Calculated properties

Task: estimate the r2SCAN+rVV10 with HSE06 band edges result for C2/c MgGeO3(110) on F-43m SiC(110).
Answer: E_v(MgGeO3) - E_v(SiC) -1.65 eV and E_c(MgGeO3) - E_c(SiC) 0.72 eV

Q: What does r2SCAN with HSE06 band edges give for the LaIr5–AlGaN2(000-1) interface (remark: this method failed its lab check)?
A: The Φ_Bn is 2.17 eV and the Φ_Bp is 2.01 eV.